amorphous InGaZnO4 of low density (5.53 g/cm³), O atom (bonded to 1 In, 1 Ga and 2 Zn; 3.83 Å from the defect) at an O vacancy holding one H (charge -1; as H on metal; the missing O was bonded to 3 In and 1 Zn; nearest metals In at 1.7 Å, Zn at 2.0 Å, In at 2.5 Å, In at 2.7 Å and In at 2.8 Å) by r2SCAN (remark: not checked against measurements; a learned potential made the glass; it may ionize in a larger cell; metals trap two of the electrons, and in HSE06 such forms are almost never as stable as charge +1; without the cell's charged background, about 0.2 eV higher per unit of positive charge; with the core hole its sign may differ) -> O 1s XPS binding energy shift (initial-state approximation) referenced to the mean of all O sites in the defect-free film 0.36 eV, change in the atom's initial-state O 1s binding energy on introducing the defect -0.21 eV